Q: What does DFT-r2SCAN give for Rb4Zn6Ga4SnBi8Sb4 [I-42m]?
A: The energy of formation is -0.23 eV/atom.

Task: estimate the r2SCAN+rVV10 result for Li2TlBi [Fm-3m, #225].
Answer: energy of formation -0.41 eV/atom

Q: What does r2SCAN+U give for CaCeCu2O4 [C2/m, #12]?
A: The energy of formation is -2.44 eV/atom.

Q: What does DFT-r2SCAN give for ordered PaSn2.5Ge0.5 [P4/mmm, #123]?
A: The energy of formation is -0.28 eV/atom.

Q: What does DFT-r2SCAN give for CaCu2Al [P6_3/mmc, #194]?
A: The energy of formation is -0.28 eV/atom.

Task: estimate the DFT-r2SCAN result for TiAuAl [P63/mmc].
Answer: energy of formation -0.56 eV/atom

Task: estimate the DFT-r2SCAN result for Sc2Tc3Rh [P6_3/mmc, #194].
Answer: energy of formation -0.47 eV/atom

Task: estimate the HSEsol result for alpha-SrCN2 [Pnma, #62].
Answer: energy of formation -0.91 eV/atom
In experiments on SrCN2 (phase not stated), the formation enthalpy is -72.5 kcal/mol (298 K).

Task: estimate the optB86b-vdW result for LiThSb2 [Pbcm].
Answer: energy of formation -0.75 eV/atom

Q: What does DFT-r2SCAN give for HgZn5Se3S3 [Pmm2, #25]?
A: The energy of formation is -0.79 eV/atom.

Q: What does DFT-r2SCAN give for Cu2MgGeTe4 [I-42m, #121]?
A: The energy of formation is -0.34 eV/atom.

Q: What does DFT-r2SCAN give for Sc4TiB4N3 [P-3m1, #164]?
A: The energy of formation is -1.56 eV/atom.

Task: estimate the DFT-r2SCAN result for GdYH2O2 [P4/nmm].
Answer: energy of formation -2.44 eV/atom

Task: estimate the PBE0 result for CsEr2TaW2O12 [C2/c].
Answer: energy of formation -2.84 eV/atom

Task: estimate the DFT-r2SCAN result for Gd5Y3O12 [I2_12_12_1, #24].
Answer: energy of formation -3.78 eV/atom

Q: What does DFT-HSE06 give for AcZnAsO [R-3m, #166]?
A: The energy of formation is -1.95 eV/atom.